[optB88-vdW] ordered PbS0.875Se0.125 in No. 65, P_S (site 2 of 3), 1 in every 14 substituted: computed largest spacing between adjacent energy levels near the Fermi level = 0.265 eV, computed E_LUMO − E_HOMO = 0.000 eV
[HSE06] ordered In0.4Al0.6Sb in No. 119: computed largest spacing between adjacent energy levels near the Fermi level = 1.371 eV, computed E_LUMO − E_HOMO = 1.371 eV
[DD-r²SCANH] orthorhombic SrSnO3 in Pnma, Bi substituting for Sn, 1 in 8 (remark: doubtful): computed largest spacing between adjacent energy levels near the Fermi level = 1.759 eV [measured: undoped SrSnO3 (perovskite, Pnma): optical gap = 4.06 eV]
[DD-r²SCANH] Ga5AlN6 in Pmm2: computed largest spacing between adjacent energy levels near the Fermi level = 3.887 eV, computed E_LUMO − E_HOMO = 3.887 eV
[HSE12s] chalcopyrite MgGeAs2, Cl_As, 1 in every 16 substituted: computed largest spacing between adjacent energy levels near the Fermi level = 0.543 eV, computed E_LUMO − E_HOMO = 0.543 eV, cell spin magnetic moment = 1.998 μ_B, maximum spin magnetic moment on a single atom = 0.272 μ_B
[HSE06] Ga7As2Sb5 in No. 119: computed largest spacing between adjacent energy levels near the Fermi level = 0.739 eV, computed E_LUMO − E_HOMO = 0.739 eV
[HSE06] KSc2F7 in Cmmm: computed largest spacing between adjacent energy levels near the Fermi level = 8.279 eV, computed E_LUMO − E_HOMO = 8.279 eV
[EV93] MgZn2Te3 in No. 36: computed largest spacing between adjacent energy levels near the Fermi level = 2.022 eV, computed E_LUMO − E_HOMO = 2.022 eV